{"compound": "C11b AlCr2", "space_group": "I4/mmm, no. 139", "system": "under 6 GPa", "method": "HSEsol", "mean atomic volume [Å^3/atom]": 11.6}
{"compound": "MgNi2O4", "space_group": "Fd-3m", "method": "r2SCAN meta-GGA", "density of states within about 0.4 eV of the Fermi energy [states/eV per atom]": 0.456, "spin polarization near the Fermi level [%]": 99.95, "largest local spin magnetic moment μ_spin [μ_B]": 0.956}
{"compound": "Li14Mn2O9", "space_group": "P-3", "system": "+3% biaxial strain in the (0001) plane", "method": "HSE06 hybrid DFT", "computed energy gap [eV]": 3.74}
{"compound": "MgMnSi", "space_group": "P4/nmm", "system": "-1.2% uniaxial strain along [001]", "method": "GGA-PBEsol", "net spin moment [μB/atom]": 0.55}
{"compound": "AcLi3Sb2", "space_group": "P-3m1, no. 164", "method": "N12-SX", "computed energy gap [eV]": 0.37}
{"compound": "NbIn3O7", "space_group": "C222_1, no. 20", "method": "GGA-PBEsol", "ρ [g/cc]": 6.625, "mean nearest-neighbour distance [Å]": 2.061, "lattice parameter a [Å]": 7.428, "b [Å]": 10.30, "cell parameter along the c axis [Å]": 7.199, "average first-shell bond length around the In site [Å]": 2.275}
{"compound": "Fe2NbMn3", "space_group": "P4/mmm, no. 123", "method": "SevenNet-0 (machine-learned potential)", "remark": "doubtful: it relaxed to a cell whose proportions differ from the given one's by over 8%", "shear modulus (VRH average) [GPa]": 66.03, "isotropic Young's modulus in the Voigt–Reuss–Hill (VRH) scheme [GPa]": 179.2, "C11 [GPa]": 269.7, "C12 [GPa]": 181.2, "C13 [GPa]": 182.7, "C33 [GPa]": 247.1}
{"compound": "TiZr2S4Se2", "space_group": "Cm, no. 8", "method": "rev-vdW-DF2", "mean atomic volume [Å^3/atom]": 22.2}